## tetragonal Sb<sub>4</sub>Sc<sub>2</sub>Zn [P-4m2, tetragonal], (001) in-plane biaxial strain of -0.8%
DFT (r2SCAN) results
remark: doubtful
strain energy E<sub>s</sub>: 1.418 meV/atom

## Co3Pd4Ni [Pmm2], -0.5% uniaxial strain along [010]
EAM (force field) results
strain energy E<sub>s</sub>: 0.185 meV/atom
axial stress under uniaxial loading (tensile positive): -0.903 GPa

## Sc4In2GaN7 [I4mm], +2.4% uniaxial strain along [001], other dimensions held
PET-OMAD-S (machine-learned potential) results
strain energy E<sub>s</sub>: 5.660 meV/atom
axial stress under uniaxial loading (tensile positive): 6.307 GPa

## Gd2S3-type O<sub>3</sub>Y<sub>2</sub> [Pnma, orthorhombic], [010] axis strained uniaxially by -1%
DFT (r2SCAN) results
strain energy E<sub>s</sub>: 1.342 meV/atom
axial stress under uniaxial loading (tensile positive): -3.170 GPa

## rhombohedral Al<sub>4</sub>As<sub>4</sub>B<sub>3</sub>P<sub>3</sub> [R3m, rhombohedral], [0001] axis strained uniaxially by +0.75%
DFT (PBEsol) results
strain energy E<sub>s</sub>: 0.651 meV/atom
axial stress under uniaxial loading (tensile positive): 1.579 GPa

## tetragonal AsNb [I4<sub>1</sub>md, tetragonal], [110] axis strained uniaxially by -1.5%
DFT (PBEsol) results
strain energy E<sub>s</sub>: 3.720 meV/atom
axial stress under uniaxial loading (tensile positive): -4.935 GPa

## SbInO3 [Pnma], +3.6% shear strain between [010] and [001]
DFT (PBEsol) results
strain energy E<sub>s</sub>: 4.020 meV/atom
stress in shear: 2.675 GPa

## triclinic C<sub>24</sub>H<sub>18</sub>N<sub>6</sub> [P-1, triclinic], (010) in-plane biaxial strain of +1.2%
rVV10 results
strain energy E<sub>s</sub>: 0.134 meV/atom
mean in-plane stress σ<sub>∥</sub> (positive = tensile): 0.183 GPa

## orthorhombic Se<sub>3</sub>SrZr [Pnma, orthorhombic], under uniaxial strain of +1% in the [001] direction, other dimensions fixed
DFT (PBEsol) results
strain energy E<sub>s</sub>: 0.620 meV/atom
axial stress under uniaxial loading (tensile positive): 0.848 GPa

## tetragonal Al<sub>5</sub>CuTi<sub>4</sub> [P4/mmm, tetragonal], +1.5% shear, axes [001] and [110]
PET-OMat-S (machine-learned potential) results
strain energy E<sub>s</sub>: 1.192 meV/atom
stress in shear: 1.637 GPa

## tetragonal RhV<sub>7</sub> [I4/mmm, tetragonal], (001) in-plane biaxial strain of -1%
rMS-RPBEl results
strain energy E<sub>s</sub>: 2.699 meV/atom
mean in-plane stress σ<sub>∥</sub> (positive = tensile): -3.838 GPa

## tetragonal ordered Ni<sub>3</sub>Si<sub>0.5</sub>Ge<sub>0.5</sub> [P4/mmm, tetragonal], [100] axis strained uniaxially by +1%
DFT (PBEsol) results
strain energy E<sub>s</sub>: 0.727 meV/atom
axial stress under uniaxial loading (tensile positive): 2.403 GPa

## hexagonal AsC<sub>2</sub>Mn<sub>4</sub>Ni [P-6m2, hexagonal], (11-20) in-plane biaxial strain of -0.8%
DFT (r2SCAN) results
remark: doubtful
strain energy E<sub>s</sub>: 1.067 meV/atom
mean in-plane stress σ<sub>∥</sub> (positive = tensile): -1.759 GPa

## rhombohedral AuO<sub>2</sub>Sb [R-3m, rhombohedral], (0001) in-plane biaxial strain of -1%
MACE-MPA-0 (machine-learned potential) results
strain energy E<sub>s</sub>: 1.005 meV/atom
mean in-plane stress σ<sub>∥</sub> (positive = tensile): -0.924 GPa

## monoclinic Mo<sub>2</sub>S<sub>3</sub> [P2<sub>1</sub>/m, monoclinic], (001) in-plane biaxial strain of +1.5%
DFT (r2SCAN) results
strain energy E<sub>s</sub>: 3.919 meV/atom
mean in-plane stress σ<sub>∥</sub> (positive = tensile): 2.688 GPa

## Cu2HgSnS4 [I-42m], -1.5% uniaxial strain along [100]
GAM results
strain energy E<sub>s</sub>: 0.675 meV/atom
axial stress under uniaxial loading (tensile positive): -0.603 GPa